{"formula": "4H-SiC", "sg": "P6_3mc", "case": "substitutional Cl on the C site complexed with a Si monovacancy (Cl_C–V_Si), 4H polytype, charge +1, spin 1, on the hexagonal site of Si and the quasi-cubic site of C, about Cs symmetry, nucleus: C with 4 Si at 1.88 to 1.89 Å, 2.96 Å from the atom with the most spin, mean of 2 alike", "xc": "r2SCAN on HSE06 geometries", "remark": "in a test radical the isotropic part was over 25% off the all-electron value", "isotropic ¹³C hyperfine coupling constant [MHz]": 8.12, "dipolar ¹³C hyperfine coupling constant T (A∥ = a_iso + 2T) [MHz]": 1.76}